- SiO2 (amorphous, dried, strained and exposed Si, free OH: 1.4/nm²), P atom (in C4H10O3P; bonded to 3 O and C) of reacted BuPO3H2 (split into C4H10O3P (on Si) and H (on O)), adsorbed at a surface density of 0.69 × 10¹⁴ per cm²: PBEsol ΔSCF on r2SCAN+rVV10 geometries (remark: not checked against measurements; one small patch, and a learned potential made the glass; the surface is metastable, as it has a lower form; other products may be lower) core-level P 2p3/2 binding-energy shift (relative to P bonded to 3 O and C in gaseous BuPO3H2) 0.36 eV